Within GGA-PBE, LuIn<sub>3</sub> (Pm-3m, cubic) is found to have a bulk modulus of 55 GPa.
SnCuPF (P4/mmm, tetragonal) was studied in GGA-PBE, where its bulk modulus equals 66 GPa.